DFT results

| Formula | Symmetry | System | Method | Remark | Result |
|---|---|---|---|---|---|
| CsCdBiBr6 | P-31c | - | HSE06 | - | average electron effective mass 1.05 m0 |
| In2AlAs2Sb | P-3m1 | - | r2SCAN | - | mean density of states in a window of roughly ±0.2 eV centred on EF 0.408 states/eV per atom |
| LaAlTiO5 | C2/c | biaxial ε∥ = +3%, (001) plane | HSE06+BSE | doubtful | exciton binding energy (lowest direct state) 0.927 eV; E_opt (first bright exciton) 4.500 eV; n at 589 nm including e–h interaction 2.073 |
| MnFe6 | C2/m | +3% uniaxial deformation along [010] | PBEsol | not the ground state; doubtful | net magnetization 0.6 μB per atom |
| Nb2S3Te | - | sheet, +0.8% uniaxial strain along a shortest lattice vector | HSE06 | - | calculated band gap Eg 0.0 eV |
| Sr2Zn3Al5 | P-4m2 | (110) in-plane biaxial strain of +3%, no out-of-plane cell relaxation | r2SCAN | - | energy difference ΔE with respect to the unstrained lattice 15.06 meV atom⁻¹; mean in-plane stress (negative in compression) 3.690 GPa |
| PtSnSe3 | C2/m | - | vdW-DF | - | average electron effective mass 0.31 m0 |
| TlFeSe2 | C2/m | -3% uniaxial deformation along [010] | PBEsol+DMFT | not the ground state | maximum PM-phase persistent d-shell moment 0.960 μB; maximum short-time (τ = 0) d-shell moment 2.045 μB; effective mass enhancement 1.964 |
| HfZr2VSe8 | P2/m | - | rev-vdW-DF2 | - | net magnetization 0.1 μB per atom |
| SrWO4 | P2/c | - | PBEsol | - | shortest O nearest-neighbour distance 1.791 angstrom; longest O bond length in the first coordination shell 1.931 angstrom |
| Li2MgI4 | Imma | - | HSE12 | - | calculated band gap Eg 3.6 eV |
| RbNaRhF6 | P312 | - | HSE06 | - | heat of formation -2.3 eV atom⁻¹ |